## the reaction Si3H8* → SiH3SiH2SiH2* + H* on Ni-terminated δ-Ni2Si(100) (axes b < a < c) precovered with 13.4 Si per nm², 1.05 nm² cell
rev-vdW-DF2 results
remark: not checked against measurements; the surface itself rearranges
reaction energy at infinite separation of the adsorbed species: -1.34 eV

## reaction ScCp2Cl* → Sc(cyclo[CCHCHCHCH])CpCl* + H* on Sc/Si-terminated ScSi(010) (axes c < a < b)
rev-vdW-DF2 results
remark: this method puts whole depositions too far uphill
reaction energy at infinite separation of the adsorbed species: -0.56 eV

## Si(110) surface with each topmost Si atom bonded to one F atom, etch step (*Si)(*SiF)2SiF + Cl(g) → (*Si)(*SiF)SiClF + *SiF• (Cl• breaking the Si-Si chain bond), 1.25 nm² surface cell
rev-vdW-DF2//r2SCAN+rVV10 results
remark: not checked against measurements; other bonds change too; without the halogen atom's spin-orbit coupling
product energy minus the sum of the isolated reactant energies: -1.13 eV

## otherwise clean InAs(001)-β2(2×4) surface, reaction H* + H* → H2(g) (recombinative desorption) at a threefold atom at the trench's edge and the dimer atom that it bears (In-H and As-H), 2.96 nm² surface cell
HSE06-D3(BJ)//r2SCAN+rVV10 results
remark: not checked against measurements
overall reaction energy, products separated: 0.13 eV
E_rxn, adsorbed final state, no desorption: 0.04 eV
E_des of the gaseous product: 0.09 eV

## the reaction Al(CH3CH(CH2)CH3)3I* + Cu* → Al(CH3CH(CH2)CH3)2I* + Cu(CH3CH(CH2)CH3)* on Al/Cu-terminated θ-CuAl2(101)
optB88-vdW//rev-vdW-DF2 results
remark: this method puts whole depositions too far uphill; a bond is so stretched that an adsorbate may be little more than its pieces
reaction energy at infinite separation of the adsorbed species: -0.20 eV

## amorphous SiO₂ surface with an OH density of 4.1 nm⁻², reaction O-H* + O-GeCl3* → (O)2GeCl2* + HCl (later ligand exchange; following O-H* + GeCl4 → O-GeCl3* + HCl; the grafted Ge is bonded to one O of the surface), 1.45 nm² surface cell
RPBE//r2SCAN+rVV10 results
remark: not checked against measurements; one patch of a glass that a learned potential made
overall reaction energy, products separated: 0.22 eV
reaction energy to separated products at the most favourable site found: 0.10 eV
E_rxn, adsorbed final state, no desorption: 0.25 eV
E_des of the gaseous product: -0.04 eV

## *HCOOH → *CHOH + *O on Mo(321) predosed with iodine to 5.4 atoms nm⁻², surface cell area 1.11 nm²
r2SCAN+rVV10//rev-vdW-DF2 results
remark: not checked against measurements; the layer rearranges into a higher form than its reference, and a lower one may exist
reaction energy at infinite separation of the adsorbed species: -1.01 eV

## Si₀.₅Ge₀.₅(100)-2×1 with one H saturating the dangling bond of each dimer atom, etch step (*Si)SiH3 + *Ge-H → *Si-*Ge + SiH4(g) (SiH4 leaving, with a neighbour's H; once the site has reacted with 2 H2), Si center with initial d(Si–H) = 1.48, 1.49, 1.49 Å and d(Si–Si) = 2.35 Å, breaking the 2.35 Å bond, cell area 1.22 nm²
r2SCAN+rVV10 results
remark: not checked against measurements; may include the relief of strain in an etched pit; one random arrangement of the alloy
E(adsorbed products) − E(reactants), before desorption: 1.76 eV

## elementary step SiHCl₃* → SiHCl₂* + Cl* on NbSi₂(10-12) (Si termination) with CH₃ pre-adsorbed at 7.8 per nm², surface cell area 1.53 nm²
RPBE//rev-vdW-DF2 results
remark: not checked against measurements; the surface itself rearranges; may include a further rebuilding of the surface
reaction energy at infinite separation of the adsorbed species: 0.71 eV

## amorphous InGaZnO₄ surface with an OH density of 6.9 nm⁻², etch step *Zn + *OH + HF(g) + NH3(g) → *Zn-F + H2O(g) + NH3(g) (HF turning OH into H2O, with NH3 as the proton's relay, with its F going to Zn), 1.16 nm² surface cell
rev-vdW-DF2//r2SCAN+rVV10 results
remark: not checked against measurements; one patch of a glass that a learned potential made; the product is barely a minimum; the surface is metastable, as it has a lower form
ΔE_rxn (separated reactants → adsorbed products, before desorption): -1.62 eV

## elementary step Si₃H₈* → SiH₃SiHSiH₃* + H* on TaSi₂(10-12) (Si termination) with N(CH₃)₂ pre-adsorbed at 3.9 per nm², surface cell area 1.53 nm²
optB88-vdW//rev-vdW-DF2 results
remark: not checked against measurements; an adsorbed state may be short-lived; it may split as it lands; the surface itself rearranges; the layer rearranges into a higher form than its reference, and a lower one may exist
reaction energy at infinite separation of the adsorbed species: -0.25 eV

## the reaction Ti(C6H6)2* → Ti(cyclo[CCHCHCHCHCH])(C6H6)* + H* on Si/Ti-terminated C54-TiSi2(131) (axes a < b < c)
r2SCAN+rVV10//rev-vdW-DF2 results
remark: this method puts whole depositions too far uphill
reaction energy at infinite separation of the adsorbed species: -1.58 eV